DFT results

Q: What does r²SCAN give for VPtSSe3 (space group P3m1)?
A: The density of states within about 0.2 eV of the Fermi level is 0.452 states/eV per atom, the spin polarisation near the Fermi level is 73.98 % and the largest spin moment on one atom is 1.524 μB.

Task: estimate the r²SCAN result for intermetallic BaRh3Sn2 (space group P6/mmm) (-2% isotropic strain within the (11-20) plane) (remark: doubtful).
Answer: density of states within about 0.2 eV of the Fermi level 0.300 states/eV per atom and energy relative to the unstrained cell 13.01 meV/atom

Task: estimate the r²SCAN result for Sr2Ti2As2OF2 (space group I4/mmm).
Answer: density of states within about 0.2 eV of the Fermi level 0.384 states/eV per atom

Q: What does r2SCAN+rVV10 give for titanium(IV) selenide (TiSe2) (space group P63mc) (-2% isotropic strain within the (0001) plane)?
A: The density of states within about 0.2 eV of the Fermi level is 0.276 states/eV per atom.

Task: estimate the HSE result for NbW5Mo (space group Fmm2) (+0.75% biaxial strain in the (001) plane).
Answer: density of states within about 0.2 eV of the Fermi level 0.326 states/eV per atom, energy relative to the unstrained cell 2.760 meV/atom and mean in-plane stress, positive in tension 3.806 GPa

Q: What does GGA-PBEsol give for intermetallic Ni3Pt2Ag (space group Cm)?
A: The density of states within about 0.2 eV of the Fermi level is 1.479 states/eV per atom, the spin polarisation near the Fermi level is -66.40 % and the largest spin moment on one atom is 0.713 μB.

Task: estimate the r²SCAN result for intermetallic Sc2CoSn (space group P4/mmm) (remark: doubtful: it relaxed to a cell whose proportions differ from the given one's by over 8%).
Answer: density of states within about 0.2 eV of the Fermi level 0.327 states/eV per atom, mean Fermi velocity 5.144 10⁵ m/s, spin polarisation near the Fermi level 32.39 %, largest spin moment on one atom 1.714 μB and orbital moment of the most magnetic element 0.049 μB

Task: estimate the DFT-LDA result for intermetallic CuAl8 (space group I4/mmm).
Answer: density of states within about 0.2 eV of the Fermi level 0.328 states/eV per atom

Task: estimate the GGA-PBEsol result for Pt7Si (space group Fm-3m).
Answer: density of states within about 0.2 eV of the Fermi level 1.057 states/eV per atom, shear modulus (Hill average) 61.35 GPa, Young's modulus (Hill average) 171.1 GPa, elastic constant C11 339.9 GPa, elastic constant C12 235.6 GPa and elastic constant C44 68.39 GPa

Q: What does DFT-LDA give for full-Heusler DyPd2Pb?
A: The density of states within about 0.2 eV of the Fermi level is 2.171 states/eV per atom, the mean Fermi velocity is 1.269 10⁵ m/s, the spin polarisation near the Fermi level is -74.43 % and the largest spin moment on one atom is 5.154 μB.

Task: estimate the HISS result for In3P2Sb (space group I4/mmm) (at a pressure of 3 GPa).
Answer: density of states within about 0.2 eV of the Fermi level 0.349 states/eV per atom

Q: What does GGA-PBEsol give for ScCr4C4 (scandium chromium carbide) (space group I4/m)?
A: The density of states within about 0.2 eV of the Fermi level is 0.759 states/eV per atom.